DFT results

r²SCAN+rVV10 gives ScCaSb (space group #129) a shear modulus of 36 GPa and a Young's modulus of 88 GPa.
hybrid DFT (HSE06) predicts that elpasolite LuLiCs2Cl6 has a theoretical least direct gap of 6.77 eV, a theoretical band gap with spin-orbit coupling of 6.70 eV, a density of 3.80 g/cm³ and an energy above competing phases of -2 meV/atom.
DFT (r2SCAN) gives the (102) surface of ThIr2Si2 (space group P4/nmm) a work function of 4.48 eV.
DFT (r2SCAN) predicts that Ti2Ta3Mo4 (space group P-3m1) (remark: 57% if the elements aren't told apart) has a share of the equilibrium shape on its main form of face of 28.7 %.
hybrid DFT (HSE06) gives Ba2MgB6O12 (space group R-3) a net magnetic moment of 0.00 μB/atom.
hybrid DFT (HSE06) predicts that ScGeO (space group #129) has a bulk modulus in HSE06 of 94 GPa, a shear modulus in HSE06 of 28 GPa and a Young's modulus in HSE06 of 77 GPa.
r²SCANh gives Li3AuNb8O22 (space group P1) a formation energy of -2.67 eV/atom.
DFT (r2SCAN) predicts that an Al4Au3Zr2(110) slab (space group #64) has a surface energy of 1.62 J/m2.
RPBE predicts that the (1-21) surface of Pd4Ag7Au (space group P-1) has an adsorption energy of whole O2 in RPBE of -0.21 eV.
RPBE predicts that a LaCaGe2(001) slab (space group #38) has an adsorption energy of whole N2 in RPBE of -0.52 eV.
r²SCAN+rVV10 gives AuCs4Cl (space group #10) a formation energy of -0.83 eV/atom.
DFT (r2SCAN) gives a Pd4Fe(310) slab (space group #87) a surface energy of 1.72 J/m2.
learned potential, on a structure that it relaxed and DFT didn't gives a CuPd4(105) slab (space group #139) an adsorption energy of CO by a learned potential, on a structure that it relaxed and DFT didn't of -1.714 eV.
DFT (r2SCAN) gives the (013) surface of LaIrCu (space group Imma) a work function of 2.86 eV.
r²SCAN+rVV10, against HSE06's band edges gives Si incorporated on the Te sublattice in wurtzite CdTe (space group #186) a defect's donor level, below the conduction-band bottom of 1.30 eV, a defect's acceptor level, above the valence-band top of 0.60 eV and a defect's deepest level, from the nearer band edge of 0.60 eV.
r²SCAN+U predicts that Ti2PbO5 (space group #59) has a volume of 13.7 Å³/atom.